First-principles data

| Crystal | Space group | Functional | Shear modulus [GPa] | Young's modulus [GPa] | Poisson ratio | Density [g/cm³] | Hydrostatic bulk modulus [GPa] | Universal anisotropy index |
|---|---|---|---|---|---|---|---|---|
| Ta2Te | P4/nmm, #129 | r2SCAN+rVV10 | 29.0 | 76.9 | 0.33 | 12.6 | 62.1 | 4.7 |